First-principles data

Si2Cl6(ads) → SiCl2SiCl3(ads) + Cl(ads) on Si-terminated IrSi(011), axes b < a < c, at an Si precoverage of 7.6 nm⁻², surface cell area 1.57 nm² / rev-vdW-DF2 / length of the breaking Cl-Si bond in the transition state: 2.21 Å / transition-state imaginary-mode wavenumber with immobile slab atoms, sign dropped: 29 cm-1 / net atomic Bader charges summed over the adsorbate in the transition state: -0.42 e / zero-point energy correction to the forward activation energy: -0.03 eV